Within PBE0-D3(BJ)//ωB97X-D3(BJ), gaseous CHF2Cl (name: chlorodifluoromethane) (remark: not checked against measurements; not a one-electron transition, so may not be a spectrum's first strong band) is found to have a negative-ion vertical detachment energy (ion made up of loosely held fragments) of 3.85 eV.
gaseous Fe(acac)2 (name: bis(acetylacetonato)iron) was studied in B2GP-PLYP-D3(BJ)//ωB97X-D3(BJ) (remark: not checked against measurements; not a one-electron transition, so may not be a spectrum's first strong band), where its VDE (anion) equals 0.38 eV.
Within PBE0-D3(BJ)//ωB97X-D3(BJ), gaseous nPr (name: propyl radical) (remark: not checked against measurements; the ion is at best metastable) is found to have a VDE (anion) of 0.16 eV.
Within r2SCAN-D4//ωB97X-D3(BJ), gaseous PtOF (name: fluorooxoplatinum) (remark: not checked against measurements) is found to have a VDE (anion) of 3.71 eV.
gaseous ZrF4(OMe2) (name: (dimethyl ether)tetrafluorozirconium) was studied in PBE0-D3(BJ)//ωB97X-D3(BJ) (remark: not checked against measurements; the ion is at best metastable), where its VDE (anion) equals 1.12 eV.
Within r2SCAN-D4//ωB97X-D3(BJ), gaseous TiOF (name: fluorooxotitanium) (remark: not checked against measurements; a ground state's spin is unsure; an electronic state is unsure) is found to have a VDE (anion) of 1.49 eV.
Within PBE0-D3(BJ)//ωB97X-D3(BJ), gaseous GaH3(SMe2) (name: (dimethyl sulfide)trihydridogallium) (remark: not checked against measurements; the ion is at best metastable) is found to have a negative-ion vertical detachment energy (ion made up of loosely held fragments) of 1.20 eV.
gaseous GaH3(NMe3) (name: trihydrido(trimethylamine)gallium) was studied in ωB97M-V//ωB97X-D3(BJ) (remark: not checked against measurements; the ion is at best metastable), where its negative-ion vertical detachment energy (ion made up of loosely held fragments) equals 0.99 eV.